Within PBEsol on r2SCAN geometries, Bi substituting for Ti in amorphous Ru50Ti50 (mean value over the sites sampled) (remark: the same calculation in r2SCAN missed its lab check; a learned potential made the glass; only 1 site gave a value; sites were chosen for an easy hop of the host's atom) is found to have a vacancy-mechanism activation energy referenced to Ti self-diffusion, ΔEm − Eb with Eb positive for attraction of -0.97 eV.

Within RPBE on r2SCAN geometries, Au substituting for Ti in amorphous Ti38B25N37 (mean value over the sites sampled) (remark: not checked against measurements; a learned potential made the glass; some hops differ from the host atom's; only 2 sites gave a value; sites were chosen for an easy hop of the host's atom) is found to have a vacancy-mechanism activation energy referenced to Ti self-diffusion, ΔEm − Eb with Eb positive for attraction of -0.24 eV.